Compound, Space group, Method, Result, observed
Ta₅NbN₆, #8, r2SCAN, ΔH_f -1.35 eV/atom, -
fluorite-type purple gold, -, PBEsol, lattice parameter a 6.001 Å; density 7.711 g/cm3; average nearest-neighbor distance 2.599 Å, "a = 5.99 Å (C1 (fluorite or antifluorite type)), density 7.71 g/cm³ (fcc, X-ray density from lattice constant)"